Calculated properties

We ran MS2 on a sheet of indium gallium telluride InGaTe2 (two layers, turned 180°, Te over In) and found that its theoretical direct gap Eg,dir is 1.212 eV.
We ran PET-OMat-S (machine-learned potential) on CdSnSeS in R3m, rhombohedral (1 + 1 superlattice) and found that its atomic volume is 24.5 Å³/atom.
We ran LDA on In2IBr in Amm2, orthorhombic (1 + 1 superlattice) and found that its directional harmonic mean hole mass ⟨1/mh*⟩⁻¹ is 0.226 m_e.
When intermetallic AgCuNiIn in P4/mmm, tetragonal (1 + 1 superlattice) is calculated with MACE-MPA-0 (machine-learned potential), the heat of formation is 0.03 eV per atom.
When the magnesium indium hydride MgInH3 in Pm-3m, cubic is calculated with MACE-MPA-0 (machine-learned potential), the heat of formation is 0.05 eV per atom.
When the vanadium tin selenide VSnSe4 in P-3m1, trigonal is calculated with PBE+D3(BJ), the heat of formation is -0.45 eV per atom.
We ran PET-OMat-S (machine-learned potential) on the titanium tantalum chromium carbide Ti2TaCrC2 in P63/mmc, hexagonal and found that its C44 is 85.60 GPa and its highest phonon frequency at q = 0 for the cell used in the calculation is 693.1 cm^-1.
When intermetallic BaPtAl in P-6m2, hexagonal is calculated with PBE (remark: doubtful: it includes the strain energy of another functional's geometry), the heat of formation is -0.70 eV per atom.
We ran LDA on MgCdZn2S4 in P3m1 (1 + 1 superlattice) and found that its directional harmonic mean hole mass ⟨1/mh*⟩⁻¹ is 0.481 m_e.
We ran PBE on Al2AsP in P-4m2, tetragonal (2 + 2 superlattice) and found that its volumetric mass density is 2.996 g/cm3, its nearest-neighbor distance averaged over all atoms is 2.425 Å, its unit-cell edge length a is 3.974 Å, its lattice constant c is 11.22 Å, its average distance between P and its 4 nearest neighbours is 2.402 Å and its average distance between As and its 4 nearest neighbours is 2.463 Å.
We ran LDA on a sheet of cadmium fluoride (CdF2) (two layers, parallel, F over a deeper F) and found that its valence band maximum below the vacuum level is 9.16 eV.
When Ti4CN in I-4m2, tetragonal is calculated with AM05, the mean density of states in a window of roughly ±0.4 eV centred on EF is 0.578 states/eV per atom.
When a sheet of MoTe2 (two layers, parallel, Te over Te) is calculated with PBE+D3(BJ), the interlayer binding energy Eb of the two sheets is 0.347 J/m².
When a sheet of WSe2 (two layers, turned 180°, Se over a hollow) is calculated with PBE+D3(BJ), the valence band maximum below the vacuum level is 4.97 eV.
When a sheet of MoSeTe is calculated with HSE06, the theoretical direct gap Eg,dir is 1.929 eV.
When a sheet of tungsten ditelluride (WTe2) (two layers, parallel, Te over Te) is calculated with rev-vdW-DF2, the interlayer binding energy Eb of the two sheets is 0.213 J/m².
When a sheet of ZrSeTe (two layers, turned 180°, Se over Zr) is calculated with PBEsol, the mean density of states in a window of roughly ±0.2 eV centred on EF is 0.272 states/eV per atom.
We ran PBEsol on the indium gallium aluminum arsenide In2GaAlAs4 in P-4m2, tetragonal (remark: doubtful: the gap is so narrow that the bands may be inverted) and found that its electron effective mass m* is 0.02 m_e.
We ran r2SCAN+D3(BJ) on WTaS2Se2 in Pm, monoclinic and found that its average distance between Ta and its 6 nearest neighbours is 2.509 Å.
When Nb2AsP in Pmm2, orthorhombic (1 + 1 superlattice) is calculated with PBEsol, the heat of formation is -0.92 eV per atom.
We ran PBEsol on Al2Ga2AsP2Sb in Pm, monoclinic and found that its atomic volume is 22.9 Å³/atom.
When a sheet of MgI2 is calculated with PBE+D3(BJ), the EA is 2.71 eV.
When a sheet of MoSSe (two layers, turned 180°, S over a hollow) is calculated with HSE06, the theoretical band gap is 1.44 eV.
When intermetallic TcNi in P4/mmm, tetragonal (1 + 1 superlattice) is calculated with PBE, the mean density of states in a window of roughly ±0.4 eV centred on EF is 1.202 states/eV per atom, the direction-averaged Drude plasma frequency is 7.102 eV, the in-plane Drude plasma frequency is 7.429 eV, the intraband plasma frequency ωp (E ∥ c) is 6.398 eV, the ⟨ρλ⟩ (orientational average) is 4.670 10⁻¹⁶ Ω m² and the ρ0λ within the basal plane is 4.518 10⁻¹⁶ Ω m².